one Cs atom on defect-free freestanding single-layer 1H-TaS2 (at the highest point of the minimum-energy path through the sheet) was studied in rev-vdW-DF2, where its structural deformation energy of the sheet equals 8.20 eV.

Within r2SCAN+rVV10, single cobalt adatom on suspended monolayer HfSe2 (1T polytype) without defects (at the highest point of the minimum-energy path through the sheet) is found to have a structural deformation energy of the sheet of 1.95 eV.

Within r2SCAN+rVV10, single Pd adatom on a free-standing pristine InSe monolayer (at the highest point of the minimum-energy path through the sheet) is found to have a structural deformation energy of the sheet of 0.45 eV.

Within r2SCAN+rVV10, one Rh atom on defect-free freestanding single-layer 1H-WS2 (at the highest point of the minimum-energy path through the sheet) is found to have a structural deformation energy of the sheet of 7.79 eV.